First-principles data

[LDA] perovskite SrTiO3 with 1 In for Ti and 1 interstitial H in 8 formula units, lowest arrangement found, stress-free, space group P1, pseudocubic axes a ≤ b ≤ c (remark: the same calculation in r2SCAN+rVV10 missed its lab check; the cell is polar, so this may be a frozen ferroelectric's response; omits the quantum motion that keeps real SrTiO3 non-polar): soft-mode fraction of the ionic dielectric constant along b = 0.18